Calculated properties

crystal & symmetry & method & result \\
\hline
NbCoSe2 & P-4m2, tetragonal & DFT (LDA) & net magnetic moment 0.00 μB per atom \\
Hf6CO2 & P-31m, trigonal & PET-MAD-S 1.6 (machine-learned potential) & bulk modulus 155 GPa \\